First-principles data

Formula; Space group; System; Functional; Remark; Result
Ag3AlSn4Sr2; No. 115; neutral Ag vacancy (5-fold site), 30-atom cell, from the pure elements; PET-OMat-S (machine-learned potential); -; ΔE_f 0.46 eV
MgSeTe5Zn5; No. 156; Au incorporated on the Mg sublattice, 1 in 4; OFR2; doubtful; "net spin magnetisation per cell 0.334 μB; largest local spin magnetic moment μ_spin 0.061 μB"
AlInGa4Te3S3; Cm; -; PBEsol+D3; doubtful: it includes the strain energy of another functional's geometry; E_form -0.50 eV per atom
NaAgC2; P4/mmm; (110) surface, 15.8 Å film; DFT-HSE06; -; valence band maximum below the vacuum level 5.95 eV
wolframite indium niobate; -; Er incorporated on the Nb sublattice, 1 in 4; DFT-PBEsol; -; substitution energy E_sub 3.17 eV
ordered ZnS0.125Se0.875; No. 156; -; DFT-HSE06; -; "calculated max. energy gap near E_F 2.411 eV; calculated highest occupied to lowest unoccupied eigenvalue gap 2.411 eV"
Ge7Sn5; No. 143; Al incorporated on the Sn sublattice (next to 1 Ge and 3 Sn), 1 in 15; DFT-r2SCAN; -; substitution energy E_sub 0.09 eV
ordered Ta0.5Nb0.5W7; No. 65; neutral Ta-on-W antisite (site 2 of 6), 32-atom cell; SG4; -; near-Fermi-level density of states (DOS, window half-width ≈ 0.4 eV) 0.399 states/eV per atom
Ge4NiPt3Ti4; No. 160; neutral Ti vacancy (site 3 of 4), 36-atom cell; r2SCAN+rVV10; -; "calculated max. energy gap near E_F 0.383 eV; calculated highest occupied to lowest unoccupied eigenvalue gap 0.000 eV"
CsRbHOCl; Cm; (010) surface, 6.5 Å film; HSEsol; -; calculated direct band gap 3.906 eV
Ta2W2MoSi10; Fmm2; neutral W vacancy (site 1 of 2), 45-atom cell, from the pure elements; DFT-HSE06; doubtful: it includes the strain energy of another functional's geometry; ΔE_f 4.47 eV
Mo2NbW3; No. 74; -; DFT-r2SCAN; -; near-Fermi-level density of states (DOS, window half-width ≈ 0.4 eV) 0.430 states/eV per atom
Cu2RhSc; No. 123; Mn incorporated on the Rh sublattice, 1 in 8; r2SCAN+rVV10; -; "near-Fermi-level density of states (DOS, window half-width ≈ 0.4 eV) 0.263 states/eV per atom; spin polarisation near the Fermi level -16.19 %; net spin magnetisation per cell 2.176 μB; largest local spin magnetic moment μ_spin 3.288 μB"
AuInNi3; No. 12; -; DFT (LDA); -; E_form 0.04 eV per atom
CuMgRhSn; No. 216; -; WC; -; near-Fermi-level density of states (DOS, window half-width ≈ 0.4 eV) 0.417 states/eV per atom
Ag5SSe2; No. 44; (100) surface plane, 4.4 Å film; DFT (LDA); doubtful: the cells may differ in a second way, such as a distortion that only some of them made, so their differences needn't come from the stated change; WF 5.52 eV
As2BaSc2; No. 139; -; PET-OMat-S (machine-learned potential); -; "elastic stiffness constant C44 18.47 GPa; polycrystalline Poisson's ratio ν (Hill average) 0.280; longitudinal acoustic velocity (polycrystalline average) 3.779 km/s; speed of sound (shear waves, polycrystal) 2.089 km/s; Debye temperature from elastic wave velocities 230.2 K"
Ti2NbRuAl4; Pmmm; Ta substituting for Nb, 1 in 4; DFT-HSE06; doubtful: it includes the strain energy of another functional's geometry; substitution energy E_sub 0.25 eV
CaO8V3; No. 12; -; DFT-r2SCAN; -; average volume per atom 13.3 Å³/atom
V6Au; R-3; (10-10) surface, 9.7 Å film; r2SCAN+D3(BJ)-ATM+SOC; -; near-Fermi-level density of states (DOS, window half-width ≈ 0.2 eV) 1.114 states/eV per atom
La3O6Zn; No. 36; neutral La vacancy (site 1 of 2), 40-atom cell, from the pure elements; optB88-vdW; doubtful: it includes the strain energy of another functional's geometry; ΔE_f 13.37 eV
SrZnSi; P63/mmc; -; SOGGA; -; near-Fermi-level density of states (DOS, window half-width ≈ 0.4 eV) 0.305 states/eV per atom
Fe2Pd4S3Se; No. 8; -; PET-OMat-S (machine-learned potential); -; "isotropic shear modulus μ (Hill approximation) 43.82 GPa; Hill-averaged Young's modulus 116.6 GPa; highest zone-center phonon frequency of the computed cell 404.5 cm^-1; ΔH_mix relative to FePd2Se2 (Ibam) and FePd2S2 (Ibam) 1.896 meV/atom; polycrystalline Poisson's ratio ν (Hill average) 0.331; longitudinal acoustic velocity (polycrystalline average) 4.682 km/s"
Ba2CaO6Ru; No. 225; -; MACE-MPA-0 (machine-learned potential); not the ground state; lowest zone-center optical phonon frequency (negative if imaginary) -48.98 cm^-1